{"formula": "ordered TaTe1.25Se0.75", "sg": "#8", "xc": "HSE06+D3(BJ)", "remark": "doubtful: the cell and its end members may not have kept one structure", "energy of mixing from TaSe2 and TaTe2 in the P-3m1 structure [meV/atom]": 11.66}